Simulation summary

Q: What does r2SCAN give for Ca<sub>6</sub>Cu<sub>3</sub>Ge<sub>5</sub> (space group Cm)?
A: The Drude plasma energy ħΩ_p is 2.39 eV, the rms band velocity at the Fermi level is 3.67 ×10⁵ m/s, the λ × ρ<sub>0</sub> is 36.8 ×10⁻¹⁶ Ω m², the minimum plasma energy ħω_p is 0.74 eV, the largest principal plasma frequency is 3.46 eV and the resistivity × MFP along the best axis is 18.2 ×10⁻¹⁶ Ω m².

Q: What does r2SCAN give for La2Sc2Ge2C (space group I4/mmm)?
A: The Drude plasma energy ħΩ_p is 1.20 eV, the rms band velocity at the Fermi level is 4.10 ×10⁵ m/s, the λ × ρ<sub>0</sub> is 150 ×10⁻¹⁶ Ω m², the minimum plasma energy ħω_p is 1.10 eV, the largest principal plasma frequency is 1.25 eV and the resistivity × MFP along the best axis is 143 ×10⁻¹⁶ Ω m².

Q: What does r2SCAN give for Sc<sub>2</sub>Ti<sub>2</sub>CSb<sub>2</sub> (space group I4/mmm)?
A: The Drude plasma energy ħΩ_p is 2.22 eV, the rms band velocity at the Fermi level is 2.56 ×10⁵ m/s, the λ × ρ<sub>0</sub> is 26.7 ×10⁻¹⁶ Ω m², the minimum plasma energy ħω_p is 2.16 eV, the largest principal plasma frequency is 2.25 eV and the resistivity × MFP along the best axis is 26.0 ×10⁻¹⁶ Ω m².

Q: What does r2SCAN give for ScPTe (space group Pnma)?
A: The Drude plasma energy ħΩ_p is 0.48 eV, the rms band velocity at the Fermi level is 2.26 ×10⁵ m/s, the λ × ρ<sub>0</sub> is 554 ×10⁻¹⁶ Ω m², the minimum plasma energy ħω_p is 0.44 eV, the largest principal plasma frequency is 0.52 eV and the resistivity × MFP along the best axis is 441 ×10⁻¹⁶ Ω m².

Task: estimate the r2SCAN result for La<sub>2</sub>Rh<sub>4</sub>PtAs<sub>3</sub> (space group P-4m2).
Answer: Drude plasma energy ħΩ_p 3.41 eV, rms band velocity at the Fermi level 4.41 ×10⁵ m/s, λ × ρ<sub>0</sub> 19.4 ×10⁻¹⁶ Ω m², minimum plasma energy ħω_p 2.59 eV, largest principal plasma frequency 3.75 eV and resistivity × MFP along the best axis 16.2 ×10⁻¹⁶ Ω m²

Q: What does r2SCAN give for SrIn<sub>3</sub> (space group Pmmn)?
A: The Drude plasma energy ħΩ_p is 4.75 eV, the rms band velocity at the Fermi level is 8.42 ×10⁵ m/s, the λ × ρ<sub>0</sub> is 20.1 ×10⁻¹⁶ Ω m², the minimum plasma energy ħω_p is 1.80 eV, the largest principal plasma frequency is 6.26 eV and the resistivity × MFP along the best axis is 13.4 ×10⁻¹⁶ Ω m².

Q: What does r2SCAN give for ordered Hf<sub>0.125</sub>Ti<sub>0.875</sub>N (space group Fm-3m)?
A: The Drude plasma energy ħΩ_p is 6.84 eV, the rms band velocity at the Fermi level is 6.54 ×10⁵ m/s and the λ × ρ<sub>0</sub> is 7.15 ×10⁻¹⁶ Ω m².

Q: What does r2SCAN give for LaCo<sub>2</sub>AsN (space group Cmcm)?
A: The Drude plasma energy ħΩ_p is 2.31 eV, the rms band velocity at the Fermi level is 2.37 ×10⁵ m/s, the λ × ρ<sub>0</sub> is 23.5 ×10⁻¹⁶ Ω m², the minimum plasma energy ħω_p is 1.78 eV, the largest principal plasma frequency is 3.09 eV and the resistivity × MFP along the best axis is 14.2 ×10⁻¹⁶ Ω m².

Task: estimate the r2SCAN result for SrLaGe<sub>3</sub> (space group Cmcm).
Answer: Drude plasma energy ħΩ_p 2.97 eV, rms band velocity at the Fermi level 4.26 ×10⁵ m/s, λ × ρ<sub>0</sub> 25.8 ×10⁻¹⁶ Ω m², minimum plasma energy ħω_p 2.15 eV, largest principal plasma frequency 3.85 eV and resistivity × MFP along the best axis 16.8 ×10⁻¹⁶ Ω m²

Task: estimate the r2SCAN result for Sr<sub>3</sub>Rh<sub>3</sub>Cu<sub>8</sub> (space group Immm).
Answer: Drude plasma energy ħΩ_p 2.40 eV, rms band velocity at the Fermi level 2.79 ×10⁵ m/s, λ × ρ<sub>0</sub> 27.7 ×10⁻¹⁶ Ω m², minimum plasma energy ħω_p 1.97 eV, largest principal plasma frequency 2.80 eV and resistivity × MFP along the best axis 19.7 ×10⁻¹⁶ Ω m²

Task: estimate the r2SCAN result for CeCrOSe<sub>2</sub> (space group C2/m).
Answer: Drude plasma energy ħΩ_p 0.72 eV, rms band velocity at the Fermi level 0.85 ×10⁵ m/s, λ × ρ<sub>0</sub> 129 ×10⁻¹⁶ Ω m², minimum plasma energy ħω_p 0.46 eV, largest principal plasma frequency 0.97 eV and resistivity × MFP along the best axis 82.7 ×10⁻¹⁶ Ω m²

Task: estimate the r2SCAN result for MgZn<sub>2</sub>Ga (space group Cmcm).
Answer: Drude plasma energy ħΩ_p 5.87 eV, rms band velocity at the Fermi level 11.1 ×10⁵ m/s, λ × ρ<sub>0</sub> 16.6 ×10⁻¹⁶ Ω m², minimum plasma energy ħω_p 4.87 eV, largest principal plasma frequency 7.08 eV and resistivity × MFP along the best axis 11.8 ×10⁻¹⁶ Ω m²

Q: What does r2SCAN give for Sr5ZnIn2 (space group Pbam)?
A: The Drude plasma energy ħΩ_p is 1.03 eV, the rms band velocity at the Fermi level is 2.64 ×10⁵ m/s, the λ × ρ<sub>0</sub> is 135 ×10⁻¹⁶ Ω m², the minimum plasma energy ħω_p is 0.80 eV, the largest principal plasma frequency is 1.17 eV and the resistivity × MFP along the best axis is 113 ×10⁻¹⁶ Ω m².

Q: What does r2SCAN give for Ga<sub>8</sub>Al (space group I4/mmm)?
A: The Drude plasma energy ħΩ_p is 11.52 eV, the rms band velocity at the Fermi level is 15.4 ×10⁵ m/s, the λ × ρ<sub>0</sub> is 5.96 ×10⁻¹⁶ Ω m², the minimum plasma energy ħω_p is 11.08 eV, the largest principal plasma frequency is 12.35 eV and the resistivity × MFP along the best axis is 5.25 ×10⁻¹⁶ Ω m².

Task: estimate the r²SCAN+rVV10 result for Tl3Th2PuTe6 (space group C2/m).
Answer: Drude plasma energy ħΩ_p 1.41 eV, rms band velocity at the Fermi level 2.59 ×10⁵ m/s, λ × ρ<sub>0</sub> 65.9 ×10⁻¹⁶ Ω m², minimum plasma energy ħω_p 0.27 eV, largest principal plasma frequency 1.73 eV and resistivity × MFP along the best axis 44.3 ×10⁻¹⁶ Ω m²

Q: What does r2SCAN give for ordered Ta<sub>0.5</sub>Nb<sub>0.5</sub>Ni<sub>7</sub> (space group P4/mmm)?
A: The Drude plasma energy ħΩ_p is 2.58 eV, the rms band velocity at the Fermi level is 2.00 ×10⁵ m/s, the λ × ρ<sub>0</sub> is 19.9 ×10⁻¹⁶ Ω m², the minimum plasma energy ħω_p is 1.91 eV, the largest principal plasma frequency is 2.85 eV and the resistivity × MFP along the best axis is 17.0 ×10⁻¹⁶ Ω m².